Formula; Case; Theory; Remark; min. d(O–Mo), adsorbate O to surface Mo [angstrom]; Largest change in Ru–O bond distance upon adsorption [angstrom]
RuO4 adsorbed on Mo(110)-(2×1)-O with 0.5 ML O in threefold hollows; molecularly adsorbed at 0.89 per nm²; r²SCAN+rVV10; "partly dissociated, with a bond stretched by over 18%; at best metastable, as a reacted form is lower in r2SCAN+rVV10; a bond of the surface opens"; 2.05; 0.391